Computed values

Q: What does LAK with a full core hole on r2SCAN geometries give for an O atom (neighbours Ga at 1.89 Å (which has 5 O), Zn at 1.97 Å (4 O), In at 2.04 Å (5 O)) in InGaZnO4 (amorphous, low density, 4.75 g/cm³) (melt-quench model no. 7, without defects, 1 eV smearing, energy calibration from the experimental ZnO peak position) (remark: such values missed their lab check; a learned potential made the glass)?
A: The onset energy of the oxygen K-edge NEXAFS spectrum at the 0.25 Mb level is 531.52 eV, the O K-edge XAS centroid (528–548 eV) is 538.91 eV, the O K-edge NEXAFS peak position (1st of 5) is 533.2 eV, the energy of the 2nd of 5 peaks in the O K-edge XANES is 534.8 eV, the E_peak (O K-edge absorption, peak 3 of 5) is 539.2 eV and the X-ray absorption peak energy E_p (O K edge, 4th of 5 peaks) is 542.4 eV.

Task: estimate the LAK with a full core hole on r2SCAN geometries result for an O atom (neighbours Ga at 1.85 Å (which has 4 O), Ga at 1.92 Å (4 O), Ga at 1.96 Å (5 O); 2.21 Å from the defect) at an O vacancy (charge +2; the missing O was bonded to 3 Ga; nearest metals Ga at 2.0 Å, Ga at 2.2 Å, Ga at 2.4 Å, Zn at 3.1 Å and Ga at 3.1 Å) in amorphous Ga-Zn oxide (Ga:Zn = 2:1) (1 eV broadening, energy scale calibrated to ZnO's measured peak) (remark: such values missed their lab check; a learned potential made the glass).
Answer: onset energy of the oxygen K-edge NEXAFS spectrum at the 0.25 Mb level 532.87 eV, O K-edge XAS centroid (528–548 eV) 538.74 eV, O K-edge NEXAFS peak position (1st of 2) 534.2 eV and energy of the 2nd of 2 peaks in the O K-edge XANES 543.0 eV

Q: What does r2SCAN with half a core hole give for an O atom (neighbours Ga at 1.84 Å (which has 4 O), Ga at 1.88 Å (4 O), In at 2.15 Å (6 O)) in amorphous In-Ga-Zn oxide (In:Ga:Zn = 1:4:1) (defect-free, quenched sample 8, 1 eV broadening, energy scale calibrated to ZnO's measured peak) (remark: such values missed their lab check; a learned potential made the glass)?
A: The onset energy of the oxygen K-edge NEXAFS spectrum at the 0.25 Mb level is 532.54 eV, the O K-edge XAS centroid (528–548 eV) is 539.02 eV, the O K-edge NEXAFS peak position (1st of 2) is 534.6 eV and the energy of the 2nd of 2 peaks in the O K-edge XANES is 538.5 eV.

Q: What does r2SCAN with half a core hole give for an O atom (neighbours Ga at 1.85 Å (which has 4 O), Zn at 1.92 Å (4 O), Zn at 2.02 Å (4 O)) in amorphous gallium-zinc oxide (1:1 Ga:Zn) (melt-quench model no. 5, without defects, 1 eV smearing, energy calibration from the experimental ZnO peak position) (remark: such values missed their lab check; a learned potential made the glass)?
A: The onset energy of the oxygen K-edge NEXAFS spectrum at the 0.25 Mb level is 532.27 eV, the O K-edge XAS centroid (528–548 eV) is 539.06 eV, the O K-edge NEXAFS peak position (1st of 3) is 534.4 eV, the energy of the 2nd of 3 peaks in the O K-edge XANES is 538.2 eV and the E_peak (O K-edge absorption, peak 3 of 3) is 545.0 eV.